Calculated properties

Mg<sub>4</sub>SnGeSi<sub>2</sub>N<sub>8</sub> in P1, No. 1, B<sub>Si</sub> (site 1 of 2), 1 in 4 by r2SCAN meta-GGA → total spin moment m<sub>s</sub> of the cell 1 μB, highest spin moment of any atom 0.320 μB
Cs<sub>3</sub>TaO<sub>8</sub> in I-42m, No. 121, Cl<sub>O</sub> (site 1 of 2), 1 in 16 by DFT (PBEsol) → total spin moment m<sub>s</sub> of the cell 1 μB, highest spin moment of any atom 0.407 μB
Be<sub>5</sub>O<sub>4</sub>S in R3m, No. 160, V<sub>Be</sub><sup>0</sup> (site 1 of 5), 40-atom cell by DFT (PBEsol) (remark: doubtful) → total spin moment m<sub>s</sub> of the cell 0.253 μB, highest spin moment of any atom 0.048 μB
BN in P-6m2, No. 187, S<sub>N</sub> (site 2 of 2), 1 in 18 by rev-vdW-DF2 → total spin moment m<sub>s</sub> of the cell 1 μB, highest spin moment of any atom 0.088 μB